First-principles data

compound & system & theory & remark & transition-state energy relative to the adsorbed reactant [eV] \\
\hline
the reaction CCCHCO* → CHCO* + C2* on Mo(110) & - & RPBE//rev-vdW-DF2 & - & 0.75 \\
the reaction Ru(C6H6)(tmm)* → Ru(tmm)* + C6H6* on Ru(0001) & tmm: trimethylenemethane & RPBE//rev-vdW-DF2 & the path may rise further; only an estimate, as no saddle converged; the reactant is unbound in this method, so this means little & 1.18 \\